First-principles data

Zr2As (I4/mmm), under 4 GPa pressure | HSE06 | theoretical bandgap: 0.0 eV
Li3BiTe4 (Cmmm) | HSE06 | theoretical bandgap: 0.0 eV
Pd2In3 (P-3m1), +2% [11-20] uniaxial strain | HSE06 | theoretical bandgap: 0.0 eV
zinc metasilicate ilmenite, -2.25% [1-100] uniaxial strain, lateral dimensions fixed | r2SCANh | theoretical bandgap: 5.9 eV
AlLa2 (P4/mmm) | r2SCAN+D3(BJ) | theoretical bandgap: 0.0 eV
LaPtAsO6 (P312) | HISS | theoretical bandgap: 5.3 eV
ordered Be2Zr0.5Ti0.5 (Immm), (001)-plane biaxial strain: +1%, cell clamped out of plane | HISS | theoretical bandgap: 0.0 eV
Mg3Zn3S2Te4 (Cm) | PBEsol+U | theoretical bandgap: 1.4 eV
Rh3Ru (Pm-3m), in the Rh3Co lattice | HISS | theoretical bandgap: 0.0 eV
antifluorite dimagnesium silicide, +3% [001]/[110] shear strain | WC | theoretical bandgap: 0.0 eV [measured: unstrained Mg2Si (cubic, Fm-3m): band gap 0.77 eV]
CF5NS2 (P-1), at 3 GPa | PBE0 | theoretical bandgap: 5.1 eV
RhCu3 (I4/mmm) | PBEsol | theoretical bandgap: 0.0 eV
HfTiVN3 (P3m1) | MS-PBEl | theoretical bandgap: 0.0 eV
Ga3AlB3N7 (R3m), under 4 GPa pressure | TASK | theoretical bandgap: 3.8 eV
FrYS2 (P63/mmc) | HSEsol | theoretical bandgap: 3.0 eV
MgLuPt2Al2 (P-3m1), in the MgLaPt2Al2 lattice | HSE12s+SOC | theoretical bandgap: 0.0 eV